Computed values

Crystal & Symmetry & Case & Theory & Mean outward relaxation of the nearest neighbours around the defect [Å] & Maximum host-atom displacement Δr$_{max}$ [Å] \\
\hline
c-BN & - & neutral N vacancy ($\mathrm{V_{N}}$), 32-atom cell & GGA-PBE & 0.056 & 0.056 \\
Ir$_2$PtCuAl$_4$ & Pm, No. 6 & neutral Cu-on-Pt antisite ($\mathrm{Cu_{Pt}}$), 32-atom cell & GGA-PBE & -0.027 & 0.080 \\
Si$_3$Ge$_3$N$_8$ & Pm, No. 6 & neutral N vacancy ($\mathrm{V_{N}}$) (site 2 of 8), 28-atom cell & r2SCAN meta-GGA & -0.073 & 0.265 \\
6H-ZnS & P63mc & neutral S vacancy (site 3 of 3), 36-atom cell & GGA-PBEsol & -0.334 & 0.534 \\
BP & I$\bar{4}$m2, No. 119 & neutral B vacancy ($\mathrm{V_{B}}$), under +1.5% of biaxial strain in the (001) plane, 32-atom cell & GGA-PBE & 0.043 & 0.050 \\
corundum V$_2$O$_3$ & - & neutral O vacancy ($\mathrm{Vac_{O}}$), 40-atom cell & GGA-PBEsol & -0.046 & 0.067 \\
Pt$_3$S$_2$Se$_4$ & P$\bar{3}$m1, No. 164 & neutral Pt-on-Se antisite ($\mathrm{Pt_{Se}}$) (site 2 of 2), 36-atom cell & PBE+D3(BJ) & -0.040 & 0.146 \\
Zn$_3$TeO$_6$ & R3, No. 146 & neutral Te vacancy ($\mathrm{V_{Te}}$), 40-atom cell & r2SCAN meta-GGA & 0.257 & 0.423 \\
CdZn$_5$S$_6$ & P3m1, No. 156 & neutral Zn vacancy ($\mathrm{V_{Zn}}$) (site 3 of 5), 36-atom cell & GGA-PBEsol & -0.092 & 0.283 \\
Li & R-3m & neutral Li vacancy, under +2% of biaxial strain in the (111) plane, 36-atom cell & GGA-PBEsol & -0.040 & 0.078 \\
HfZrO4 & P21/m & neutral O vacancy (site 3 of 4), 24-atom cell & GGA-PBEsol & -0.043 & 0.095 \\
Al$_2$NP & R3m, No. 160 & neutral P vacancy ($\mathrm{V_{P}}$), 28-atom cell & DFT-LDA & -0.229 & 0.362 \\
Co$_2$ZrSi$_2$ & I4/mmm, No. 139 & neutral Si vacancy ($\mathrm{V_{Si}}$), 25-atom cell & GGA-PBEsol & -0.147 & 0.193 \\
TaMoS$_3$Te & P3m1, No. 156 & neutral S vacancy ($\mathrm{V_{S}}$) (site 1 of 3), 24-atom cell & PBE+D3(BJ) & -0.009 & 0.056 \\
Mg$_3$Sb$_2$P$_4$ & P$\bar{4}$3m, No. 215 & neutral Mg vacancy ($\mathrm{V_{Mg}}$), 36-atom cell & r2SCAN meta-GGA & 0.392 & 0.921 \\
AgCu$_3$Ni$_2$Sn$_2$ & Pm, No. 6 & neutral Sn-on-Ni antisite ($\mathrm{Sn_{Ni}}$) (site 2 of 2), 32-atom cell & GGA-PBEsol & 0.100 & 0.293 \\